formula	case	theory	remark	absolute IR intensity A per cell (E-field perpendicular to the surface) [km/mol]
α-cristobalite SiO2(101) slab bearing 4.9 single silanols (≡Si-OH) per square nanometer of surface	band of the O-H stretch of OH bonded to Hf and Si (one mode per cell) at the reacting site before the step Hf-O-H* + TiCl4 → Hf-O-TiCl3* + HCl (earlier: HfCl4 binds at O-H and loses Cl as HCl, then H2O replaces the grafted group's Cl with OH, releasing HCl (three times)), A_cell = 1.6 nm²	r2SCAN+rVV10	not checked against measurements	15